Ta2AsP in Imm2, no. 44, (100) surface plane, 6.7 Å thick by DFT (PBEsol) -> mean distance to the nearest neighbour 2.475 Å, distance between the film's outermost nuclei 5.367 Å, shortest distance between two atoms 2.363 Å
Al3N2P in Imm2, no. 44, (100) surface plane, 8.4 Å thick by DFT (PBE) -> mean distance to the nearest neighbour 1.944 Å, distance between the film's outermost nuclei 7.784 Å, shortest distance between two atoms 1.809 Å
TlSe in P63/mmc, (10-10) surface, 13.5 Å film by DFT (PBE) -> mean distance to the nearest neighbour 2.902 Å, distance between the film's outermost nuclei 10.68 Å, shortest distance between two atoms 2.814 Å
MoWSi4 in Cmme, no. 67, (110) surface plane, 3.9 Å thick by DFT (PBEsol) -> mean distance to the nearest neighbour 2.402 Å, distance between the film's outermost nuclei 3.847 Å, shortest distance between two atoms 2.345 Å
GeSiO4 in Cmmm, (100) surface, 9.2 Å film by DFT (r2SCAN) -> mean distance to the nearest neighbour 1.763 Å, distance between the film's outermost nuclei 8.536 Å, shortest distance between two atoms 1.686 Å
MnP-type CrP, (010) surface plane, 9.1 Å thick by DFT (PBEsol) (remark: doubtful) -> mean distance to the nearest neighbour 2.245 Å, distance between the film's outermost nuclei 7.557 Å, shortest distance between two atoms 2.180 Å
SnIn in P4/mmm, no. 123, (110) surface plane, 7.0 Å thick by DFT (PBE) -> mean distance to the nearest neighbour 3.154 Å, distance between the film's outermost nuclei 4.603 Å, shortest distance between two atoms 3.084 Å
wurtzite GaAs, (10-10) surface plane, 7.0 Å thick by DFT (PBE) -> mean distance to the nearest neighbour 2.450 Å, distance between the film's outermost nuclei 5.264 Å, shortest distance between two atoms 2.412 Å
NbTaPdSe6 in Cm, no. 8, isolated sheet, 2-layer slab by PBE+D3(BJ) -> mean distance to the nearest neighbour 2.532 Å, height between the outermost atoms 10.00 Å, mean spacing of the layers 6.082 Å
GeSiP2 in Cm, no. 8, (010) surface plane, 5.2 Å thick by DFT (PBEsol) -> mean distance to the nearest neighbour 2.315 Å, distance between the film's outermost nuclei 3.422 Å, shortest distance between two atoms 2.267 Å
Al5W in P6322, no. 182, (10-10) surface plane, 8.5 Å thick by DFT (PBE) -> mean distance to the nearest neighbour 2.672 Å, distance between the film's outermost nuclei 7.191 Å, shortest distance between two atoms 2.600 Å
wurtzite AlSb in P63mc, (10-10) surface, 15.2 Å film by DFT (PBE) -> mean distance to the nearest neighbour 2.673 Å, distance between the film's outermost nuclei 13.27 Å, shortest distance between two atoms 2.604 Å
Bi2CaBaS4F2, isolated sheet by DFT (PBE) -> mean distance to the nearest neighbour 2.544 Å, height between the outermost atoms 11.35 Å, lattice constant a 5.751 Å, lattice constant b 5.768 Å, mean distance from Ca to its 4 nearest neighbours 2.330 Å, mean distance from Ba to its 4 nearest neighbours 2.683 Å
NbN in I41md, no. 109, (110) surface plane, 7.2 Å thick by DFT (PBE) -> mean distance to the nearest neighbour 2.140 Å, distance between the film's outermost nuclei 6.055 Å, shortest distance between two atoms 2.101 Å
WZrGe2Si2 in Amm2, no. 38, (010) surface plane, 4.8 Å thick by DFT (PBE) -> mean distance to the nearest neighbour 2.573 Å, distance between the film's outermost nuclei 3.132 Å, shortest distance between two atoms 2.445 Å
GaInSe2 in P3m1, no. 156, isolated sheet, 2-layer slab by PBE+D3(BJ) -> mean distance to the nearest neighbour 2.573 Å, height between the outermost atoms 13.31 Å, mean spacing of the layers 8.075 Å
In2SeS in P63mc, no. 186, isolated sheet, 1 layer thick by PBE+D3(BJ) -> mean distance to the nearest neighbour 2.594 Å, height between the outermost atoms 5.284 Å, lattice constant a 3.936 Å
SnTiSr2O6 in I4/m, no. 87, (100) surface plane, 11.2 Å thick by DFT (PBEsol) -> mean distance to the nearest neighbour 2.043 Å, distance between the film's outermost nuclei 10.59 Å, shortest distance between two atoms 1.750 Å
TiSSe in P63mc, no. 186, isolated sheet, 3-layer slab by PBE+D3(BJ) -> mean distance to the nearest neighbour 2.469 Å, height between the outermost atoms 15.32 Å, mean spacing of the layers 6.098 Å
In6Se5S in Cm, sheet, 1 layer by PBE+D3(BJ) -> mean distance to the nearest neighbour 2.630 Å, height between the outermost atoms 5.434 Å, lattice constant a 4.006 Å, lattice constant b 20.77 Å
Co2MoB4 in Immm, no. 71, (001) surface plane, 6.2 Å thick by DFT (PBE) -> mean distance to the nearest neighbour 1.937 Å, distance between the film's outermost nuclei 4.472 Å, shortest distance between two atoms 1.800 Å
ZnTe, (110) surface plane, 13.1 Å thick by DFT (PBE) -> mean distance to the nearest neighbour 2.640 Å, distance between the film's outermost nuclei 11.33 Å, shortest distance between two atoms 2.616 Å
Ta2MoCo in Fm-3m, (110) surface, 8.8 Å film by DFT (PBEsol) -> mean distance to the nearest neighbour 2.604 Å, distance between the film's outermost nuclei 6.520 Å, shortest distance between two atoms 2.518 Å
ZnLi2 in R3m, no. 160, (11-20) surface plane, 10.0 Å thick by DFT (PBE) -> mean distance to the nearest neighbour 2.632 Å, distance between the film's outermost nuclei 9.859 Å, shortest distance between two atoms 2.451 Å